First-principles data

With PBEsol (partly with r2SCAN force constants) + T-matrix and Boltzmann transport, we obtain for Si-site Ta (TaSi) in 4H-SiC (4H structure, k site of the Si sublattice, defect charge +1, 1e20 defects per cm³, phonon-carrier scattering excluded) (remark: the same calculation in r2SCAN missed its lab check on dopants that give free carriers; from a small supercell, whose images affect the defect strongly) a mean rate of pure mass-difference scattering of phonons by defects at 2 THz of 4.0 ns⁻¹, a mean rate of pure mass-difference scattering of phonons by defects at 3 THz of 52 ns⁻¹, a mean rate of pure mass-difference scattering of phonons by defects at 4 THz of 670 ns⁻¹, a mean rate of pure mass-difference scattering of phonons by defects at 6 THz of 110 ns⁻¹, a mean rate of pure mass-difference scattering of phonons by defects at 8 THz of 59 ns⁻¹ and a mean rate of pure mass-difference scattering of phonons by defects at 12 THz of 68 ns⁻¹.